Within r2SCAN+rVV10 and r2SCAN, TiO(IO3)2 (Cmc21) is found to have an electron Frohlich coupling of 2.53, an electron polaron binding of 187 meV, an electron polaron mass of 2.1 m_e and a mean longitudinal polar phonon of 71 meV.
Conduction electrons in Pb2OF2 (P42/nmc) was studied in HSE06 + spin-orbit coupling, where its highest power factor over relaxation time (300 K) equals 3.2 ×10¹⁰ W/(m K² s), its highest power factor over relaxation time (600 K) equals 8.9 ×10¹⁰ W/(m K² s) and its highest power factor over relaxation time (900 K) equals 15 ×10¹⁰ W/(m K² s).
Within HSE06 + spin-orbit coupling, holes in CsLiF2 (C2/c) (remark: The holes are so heavy that they may hop rather than move in bands, which the calculation assumes) is found to have a Seebeck coefficient at 900 K (doping 1e+18 per cm³) of 914 μV/K, a Seebeck coefficient at 900 K (doping 1e+19 per cm³) of 716 μV/K, a Seebeck coefficient at 900 K (doping 1e+20 per cm³) of 517 μV/K and a Seebeck coefficient at 900 K (doping 1e+21 per cm³) of 320 μV/K.
Within r²SCAN, Ba3LaInO6 (R-3c) is found to have a mean phonon frequency (Ba) of 101 cm-1, a mean phonon frequency (La) of 141 cm-1, a mean phonon frequency (In) of 171 cm-1 and a mean phonon frequency (O) of 310 cm-1.
Within r²SCAN, YHSe (P-6m2) is found to have a formation energy of -1.66 eV/atom.
InSnSe (P-3m1) (at T = 300 K) was studied in r2SCAN+rVV10 (remark: metallic, and in good metals electrons carry most of the heat; the lattice part leaves out scattering by electrons, so may be too high), where its lattice thermal conductivity equals 4.2 W/(m K), its isotopically pure lattice thermal conductivity equals 4.2 W/(m K), its lattice thermal conductivity in 100 nm grains equals 2.7 W/(m K), its lattice thermal diffusivity equals 3.3 mm²/s, its isochoric heat capacity equals 1.27 MJ/(m³ K) and its heat capacity weighted anharmonic linewidth percent of frequency equals 1.5.
hilgardite-1A (Ca2B5O9Cl·H2O) (P1) was studied in r²SCAN (remark: signs depend on the cell's orientation), where its Pockels coefficient (r32) equals -0.41 pm/V, its Pockels coefficient (r43) equals -0.22 pm/V, its Pockels coefficient (r33) equals 0.22 pm/V, its Pockels coefficient (r12) equals 0.17 pm/V, its Pockels coefficient (r62) equals 0.12 pm/V and its Pockels coefficient (r52) equals 0.10 pm/V.
Ca2Mg5Si8O22F2 (C2/m) was studied in r²SCAN, where its rms displacement at 298 K (F, a) equals 0.086 Å, its rms displacement at 298 K (F, b) equals 0.084 Å and its rms displacement at 298 K (F, c) equals 0.083 Å.